DFT results

Crystal & Space group & Case & Theory & Remark & Result \\
\hline
InGaZnO$_{4}$ with an amorphous structure & - & O atom (neighbours Ga at 1.84 Å (which has 4 O), Zn at 1.87 Å (4 O), Zn at 1.94 Å (5 O); 2.57 Å from the defect) at interstitial H (charge 0; as H on metal; nearest metals Zn at 2.0 Å, Ga at 2.5 Å, Zn at 2.6 Å, Ga at 2.8 Å and Ga at 3.2 Å) & r2SCAN & a learned potential made the glass; the structure isn't a minimum in HSE06; this form is never the stable one in HSE06 & l = 0 component of the spin population in the atom's PAW augmentation sphere 0.002 electrons; α minus β p-electron population in the atom's PAW sphere 0.048 electrons \\
the transition state of the gas-phase ligand exchange Ir(acac)(CO)2 + AlCl3 → IrCl(CO)2 + Al(acac)Cl2 & - & singlet path, step 1 of 2; acac: acetylacetonate & ωB97X-D3(BJ) & - & Al–O distance (bond formed in the reaction) 1.80 Å; Al-O MBO (bond formed on reaction) 0.71 \\
gaseous LaCl2(SMe)⁺ & - & doublet, rearranged, cation of: dichloro(methanethiolato)lanthanum & ωB97X-D3(BJ) & - & Hirshfeld charge on La 1.10 e; Hirshfeld charge per Cl atom -0.23 e; unpaired spin population on lanthanum from Hirshfeld analysis 0.03; per-atom Cl Hirshfeld spin population 0.01 \\
rutile-based superlattice of TiO$_{2}$ and SnO$_{2}$ layered parallel to the (100) plane & - & alternating slabs of 1 and 3 cation planes, no applied stress, P2, directions indexed on the ideal rutile cell & PBEsol & the same calculation in PBEsol on the r2SCAN+rVV10 structure missed its lab check & optical relative permittivity parallel to a 4.85; ε$_{∞}$ along b 4.86; ε^∞_cc 5.31 \\
CF$_{2}$/freestanding 1L-MoS$_{2}$ with V_S in the top S plane at a concentration of 1 per 16 sites of that plane & - & associative (non-dissociative) adsorption at 0.72 nm⁻² & r2SCAN+rVV10 & not checked against measurements & E$_{ads}$ (negative for stable adsorption) -1.79 eV \\
interstitial O$_{2}$ in an amorphous In–Ga–Zn oxide with atomic ratio In:Ga:Zn = 1:4:1 & - & charge -1, as a superoxide ion, with O bonded to Zn at 2.17 Å, In at 2.33 Å, and O bonded to In at 2.25 Å, Ga at 2.33 Å & r2SCAN & a learned potential made the glass & O–O bond length 1.326 Å; ω$_{max}$ of the defect (harmonic, host fixed) 1148 cm-1; mean QTAIM charge of those O atoms -0.43 e \\
B$_{4}$C & Cm & point defect $\mathrm{P_{C}}$, at the 2a Wyckoff position with 6 B nearest neighbours, average distance 1.74 Å & DD-RSH-CAM & - & nearest-neighbour P–B distance, charge state +1 1.82 Å; P off-site displacement, q = +1 0.12 Å; nearest-neighbour P–B distance, charge state -1 1.80 Å; P off-site displacement, q = -1 0.52 Å; nearest-neighbour P–B distance, charge state -3 1.86 Å; P off-site displacement, q = -3 0.68 Å \\
surface step CCH$_{2}$CH$_{2}$C* + O* → CCH$_{2}$CHC* + OH* on the (0001) face of ruthenium & - & - & r2SCAN+rVV10//rev-vdW-DF2 & the same calculation in rev-vdW-DF2 missed its lab check & E$_{act}$ vs. separately adsorbed reactants 1.62 eV \\